Task: estimate the DFT-PBEsol result for a Cd substitutional on Zn in MgHg$_{2}$Zn$_{2}$Se$_{5}$ (I$\bar{4}$m2, tetragonal) (1 in 10).
Answer: energy of substitution 0.15 eV